Calculated properties

Crystal & Symmetry & System & Functional & Remark & Result \\
\hline
Si-doped monoclinic HfO$_{2}$ (P21/c) with 6.25% of cation sites substituted & - & clamped to the polar phase's (001) plane at -3% biaxial strain, in its own lowest orientation, one quasi-random Hf30Si2O64 cell & LDA & not checked against measurements & energy difference from the polar Pca2_1 film, E − E$_{film}$(Pca2_1) -49.7 meV per formula unit \\
Si dangling bond (backed by two O and one Ge) near the interface of SiO2 on Ge(001) & - & 1.1 Å into the amorphous SiO2 from interface 2, total charge 0, reaction: Si-H → bare Si + H in a nearby bond & HSE06 & one path at one site in one model; a route with other bond changes is lower; this method missed its lab check & forward reaction barrier 3.47 eV; E$_{a}$,rev 0.96 eV \\
H adsorbed on the Si-terminated (112) surface of tetragonal MoSi$_{2}$ with 3.2 preadsorbed Cl atoms per nm² & - & 1.24 nm² cell & rev-vdW-DF2 & - & minimum bond length from adsorbed-species hydrogen to surface silicon 1.51 angstrom \\
SiH$_{3}$/Ru(10-11) & - & 0.93 nm² cell & rev-vdW-DF2 & at best metastable in rev-vdW-DF2 & Φ(θ = 4.3 nm⁻²) 4.45 eV; average Bader charge per adsorbate at a coverage of 4.3 nm⁻² 0.14 e; Φ(θ = 5.4 nm⁻²) 4.52 eV; average Bader charge per adsorbate at a coverage of 5.4 nm⁻² 0.15 e; Φ(θ = 6.5 nm⁻²) 4.94 eV; average Bader charge per adsorbate at a coverage of 6.5 nm⁻² 0.14 e \\
(101) face of alpha-cristobalite SiO$_{2}$ carrying 4.9 hydroxyls per square nanometre as single silanols & - & surface O atom (bonded to H and Si, and to Mg of the adsorbate; 0.2 Å above the adsorbate-free surface's top heavy atom) beside intact adsorbed MgCp2, coverage 0.61 per nm² & r²SCAN ΔSCF on r²SCAN+rVV10 geometries & its lab check passed, but had no case like this; partly dissociated, with a bond stretched by over 18% & O 1s binding energy (referenced to the vacuum level of the adsorbate-free surface, calibrated to one measured line) 538.86 eV; XPS chemical shift of O 1s from the substrate component 0.88 eV; initial-state component of the O 1s binding energy shift with respect to the substrate line 0.86 eV; final-state contribution to the O 1s core-level shift relative to the substrate peak 0.02 eV \\
low-density non-crystalline InGaZnO$_{4}$ (mass density 4.75 g/cm³) & - & O atom (neighbours Ga at 1.82 Å (which has 4 O), In at 2.10 Å (4 O), In at 2.23 Å (5 O); 3.16 Å from the defect) at an O vacancy (charge +2; the missing O was bonded to 1 In and 2 Zn; nearest metals In at 2.3 Å, Zn at 2.5 Å, Zn at 2.8 Å, Ga at 3.2 Å and Ga at 3.4 Å), 1 eV broadening, energy scale calibrated to ZnO's measured peak & r²SCAN with half a core hole & not checked against measurements; a learned potential made the glass & O K-edge XAS peak cross-section (1st of 3 peaks) 0.91 Mb; σ$_{peak}$ (O K-edge, 2nd of 3 peaks) 1.07 Mb; O K-edge XAS peak height (absolute cross section, 3rd of 3 peaks) 0.50 Mb \\
aqueous cleavage of the Si-H bond of Si(OSiH3)3-H (a cluster model of silicon's native oxide) by water (helped by F⁻) & - & 3 further explicit waters, etchant at 1 mol/L, associative path & LC-ωPBE-D3(BJ)/SMD//B3LYP-D4 & this method missed its lab check & free energy of activation ΔG$_{act}$ (25 °C, max. rise from reactants or any prior minimum) 98.7 kJ/mol; log10 of the Eyring rate constant per bond (s⁻¹) at 25 °C and 1 M etchant -4.5 \\
gaseous CHF2CF2 & - & name: 1,1,2,2-tetrafluoroethyl radical & CCSD(T)//ωB97X-D3(BJ) & not checked against measurements & IE_v 10.26 eV; vertical electron affinity 0.50 eV; vertical detachment energy (VDE) of the anion 2.62 eV \\
monoclinic HfO$_{2}$ & P2$_{1}$/c, No. 14 & Al-for-Hf substitution paired with the H interstitial (Al$_\text{Hf}$–H$_\text{i}$), net spin 1 μB at charge -1 and 0 μB at charge -2, in a metastable form at charge -1 & HISS & one charge is never the lowest (negative U); it has rearranged away from the named sites; the host also self-traps holes; such values missed their lab check & vertical emission energy for radiative capture of a hole by the defect in charge state -2 1.51 eV; vertical photoionization energy for hole emission from charge state -1 5.47 eV \\
gaseous RhCl2Br & - & name: bromodichlororhodium & ωB97X-D3(BJ) & a ground state's spin is unsure & centre-to-ligand Rh–Cl distance 2.157 angstrom; rhodium–bromine distance 2.289 angstrom; ∠Br–Rh–Cl 102 deg; θ_Cl-Rh-Cl 106 deg \\
clean Si(111)-2×2 with adatoms & - & band of the Si-Cl stretch of Cl bonded to Si (2 modes per cell) at the reacting site after the step SiH2Cl2(g) → SiH2Cl* + Cl* (at an adatom and the nearest rest atom (bare Si and bare Si)), 1.5 nm² cell & r²SCAN+rVV10 & not checked against measurements; this method's intensities are noisy on Si and Ge, and weak ones by twofold or more; the product may have lower forms & surface-normal component of the infrared intensity per cell 74 km/mol \\
HfF$_{4}$ (100) & - & reaction Hf(HCOO)* + 3 F* → Hf vacancy + HfF3(HCOO)(g) at a top Hf atom (originally bonded to 6 F), 1.52 nm² cell & ωB97M-V//r²SCAN+rVV10 & not checked against measurements & energy required for desorption of the etch product 4.40 eV \\
ordered Ge$_{0.25}$Si$_{0.75}$ & P-4m2, No. 115 & Ba-for-Ge substitution (Ba$_\text{Ge}$), an ordered alloy & HSE06 & this charge state isn't settled & d$_{NN}$(Ba–Si) at q = +1 3.13 angstrom; Ba dopant offset from the lattice site at q = +1 0.91 angstrom \\
β-Si$_{3}$N$_{4}$ & - & As-for-Si substitution (As$_\text{Si}$), net spin 1 μB at charge 0 and 0 μB at charge -1, in a metastable form at charge -1 & r2SCAN & one charge is never the lowest (negative U); such energies were too low in their lab check & classical (Franck-Condon) emission energy for radiative electron capture at charge 0 0.97 eV; E$_{abs}$ for electron photoemission to the conduction band from q = -1 (vertical) 3.46 eV; vertical emission energy for radiative capture of a hole by the defect in charge state -1 1.52 eV; vertical photoionization energy for hole emission from charge state 0 4.02 eV \\
free-standing (011) slab of polar orthorhombic (Pca21) Hf$_{0.5}$Zr$_{0.5}$O$_{2}$ with 8 cation layers & - & polar axis c, Hf and Zr in alternate planes, with 1 × (OH⁻ added on the positive face and H⁺ added on the negative face) per 37 Å² cell & LDA on r²SCAN+rVV10 geometries & not checked against measurements; rough, as the bare film leaves this phase & formation energy per pair of surface charges from the clean film and H$_{2}$O (negative when energetically favoured) -1.315 eV \\
rock salt AlN with compensating vacancies on 4.17% of the cation sites and compensating vacancies on 4.17% of the N sites & - & stress-free, Al46N46 cell & r²SCAN+rVV10 & - & Bader charge of Al (average) 2.54 e; Bader charge of N (average) -2.54 e \\
gas-phase reaction Ir(thd)(C2H4)2 → Ir(thd)(C2H4) + C2H4 & - & thd: 2,2,6,6-tetramethyl-3,5-heptanedionato & a collision-limit estimate on r²SCAN-D4//PBE0-D3(BJ) & not checked against measurements & log10 of the upper-bound first-order rate constant (s⁻¹) in the high-pressure limit at 200 °C -7.1; log10 of the upper-bound first-order rate constant (s⁻¹) in the high-pressure limit at 300 °C -2.5; log10 of the upper-bound first-order rate constant (s⁻¹) in the high-pressure limit at 400 °C 0.7 \\
gaseous SiH2=NH & - & name: silanimine & binary-encounter-Bethe (BEB) theory on Hartree-Fock orbitals with an ωB97M-V threshold & not checked against measurements & 70 eV total electron ionisation (EI) cross-section 6.28 Å²; 100 eV total electron ionisation (EI) cross-section 5.99 Å²; 200 eV total electron ionisation (EI) cross-section 4.61 Å²; 500 eV total electron ionisation (EI) cross-section 2.64 Å²; 1000 eV total electron ionisation (EI) cross-section 1.58 Å² \\
the gas-phase reaction Al(N(CH3)2)2(EtCp) → Al(cyclo[C(CH2)CHCHCHCH])(N(CH3)2)2 + CH3 & - & - & a collision-limit estimate on CCSD(T)//PBE0-D3(BJ) with Lindemann falloff & not checked against measurements & common logarithm of an upper bound to k in s⁻¹ at 300 °C, N$_{2}$ bath gas at 100 Pa -9.4 \\
Ir(CH$_{2}$CHCH$_{2}$)$_{2}$(CH$_{2}$CCH$_{2}$) adsorbed on the Ir (111) facet & - & - & RPBE//rev-vdW-DF2 & the same calculation in rev-vdW-DF2 missed its lab check & formation energy with Ir(s), CH$_{4}$(g) and H$_{2}$(g) as reference states 10.57 eV \\
cubic SiC (3C, F-43m) with 3.12% of the carbon atoms replaced by bismuth (1.5×10²¹ cm⁻³) & - & periodic array of neutral dopants, at the undoped r2SCAN lattice, no spin-orbit coupling & TASK on r²SCAN geometries & not checked against measurements; the valence band edge is ill-defined & calculated mean energy of the Bi p level in the gap (above the valence band edge) 0.30 eV; calculated bottom of the Bi p level in the gap (above the valence band edge) -0.15 eV; calculated top of the Bi p level in the gap (above the valence band edge) 0.62 eV; Bi p gap-state occupancy 100 %; share on Bi of the Bi p level in the gap 29 % \\
the reaction CH3CH(CH3)NCH2* → CH3CH(CH3)NCH* + H* on CoSi2(111) & - & - & non-spin-polarized r²SCAN+rVV10//rev-vdW-DF2 & the same calculation in rev-vdW-DF2 missed its lab check; these minima needn't be the lowest & forward activation energy from the local minimum immediately preceding the transition state 0.237 eV; reverse barrier height measured from the first local minimum past the saddle point 0.658 eV \\
the gas-phase reaction SiH3(NEt2) → SiH2 + HNEt2 & - & - & r²SCAN-D4//PBE0-D3(BJ) & not checked against measurements & enthalpy of reaction at 298 K 282.0 kJ/mol \\
amorphous In-Ga-Zn oxide (In:Ga:Zn = 1:3:6) & - & Zn atom (neighbours O at 1.87 and 1.90 Å; nearest metal Zn at 2.90 Å; 1.74 Å from the defect) with the most spin in its sphere at an O vacancy (charge +1; the missing O was bonded to 1 Ga and 3 Zn; nearest metals Zn at 1.7 Å, Zn at 2.0 Å, Zn at 2.6 Å, Ga at 2.7 Å and Ga at 3.4 Å) & HSE06 on r²SCAN geometries & not checked against measurements; a learned potential made the glass; the isotropic part lacks core polarization; this form is never the stable one in HSE06 & isotropic part of the ⁶⁷Zn hyperfine interaction 509 MHz; principal value of A(⁶⁷Zn) with the smallest magnitude 497 MHz; ⁶⁷Zn hyperfine tensor eigenvalue of second-largest magnitude 499 MHz; principal value of A(⁶⁷Zn) with the largest magnitude 530 MHz \\